Simulation summary

Task: estimate the HSE06 result for Pt_Zn in wurtzite ZnO (charge +2, spin 1, about C3v symmetry, nucleus: Pt with 5 O at 2.00 to 2.03 Å, part of the defect and with the most spin) (remark: transition-metal guests' couplings missed their lab check; the ground state is unsure; much of the isotropic part may be the PAW potential's error; the orbital term is left out, and may be large).
Answer: principal ¹⁹⁵Pt hyperfine value (smallest in size) -949 MHz, principal ¹⁹⁵Pt hyperfine value (middle in size) -949 MHz, principal ¹⁹⁵Pt hyperfine value (largest in size) -1779 MHz and core-polarization part of the isotropic ¹⁹⁵Pt hyperfine coupling -1012 MHz